Calculated properties

At the HSE06 hybrid DFT level, a substitutional Pt impurity paired with a substitutional S impurity in Si (Q = -1, S = 1/2, point group ~Cs) (remark: this charge is never the stable one) shows a spin population summed over all Pt atoms of 0.24 electrons, a spin population summed over all S atoms of 0.02 electrons and a spin population summed over all Si atoms of 0.74 electrons.